DFT results

Compound, Functional, Remark, Result
Pt(111) deposited on β-silicon nitride-structured Si₃N₄(10−10), r²SCAN+rVV10, this method failed its lab check, interfacial work of separation 2.24 J/m2; work of adhesion Wad (at most 2γ_metal) 2.24 J/m2; equilibrium contact angle 86 deg
Pt(001) deposited on Sr-terminated SrZrO₃(101), r²SCAN+rVV10, -, interfacial distance 2.39 Å
monolayer InSe on Mg(0001), r²SCAN+rVV10, the sheet didn't stay whole, unrelaxed work of separation W_sep 1.003 J/m2; interlayer distance 2.728 Å; contact work function 3.853 eV; vacuum-level shift ΔE_vac upon sheet adsorption 0.666 eV
tetragonal AgGaTe₂(110) covered by cubic NiAl(110), r²SCAN+rVV10, -, minimum interfacial distance 2.31 Å; interfacial dipole shift 0.52 eV
rhombohedral CaSnF₆(11-20) covered by orthorhombic AlGaN₂(010) [wurtzite (10-10)], r²SCAN+rVV10, -, interfacial work of separation 1.67 J/m2; minimum interfacial distance 1.84 Å; interfacial dipole shift 0.14 eV
"a-SiO₂/largely crystalline HfO₂ with a mixed ScO_x–VO_x layer (75% Sc, 25% V)", r²SCAN, a learned potential made the glass, threshold voltage shift -0.195 V; added stack thickness Δt 2.513 Å; ΔE per cation vs. crystalline oxide 0.119 eV
In0.75Ga0.25As0.5625P0.4375/InAs on InAs(001), HSE06+SOC, -, conduction-band offset (InAs minus In₀.₇₅Ga₀.₂₅As₀.₅₆₂₅P₀.₄₃₇₅) -0.216 eV; valence-band offset (In₀.₇₅Ga₀.₂₅As₀.₅₆₂₅P₀.₄₃₇₅ minus InAs) -0.004 eV; computed energy gap of In₀.₇₅Ga₀.₂₅As₀.₅₆₂₅P₀.₄₃₇₅ 0.520 eV; computed energy gap of InAs 0.300 eV
Ni(111) deposited on BaSO₄(001), r²SCAN+rVV10, this method failed a lab check: a work of adhesion's change between two substrates, interfacial work of separation 0.57 J/m2; work of adhesion Wad (at most 2γ_metal) 0.57 J/m2; equilibrium contact angle 140 deg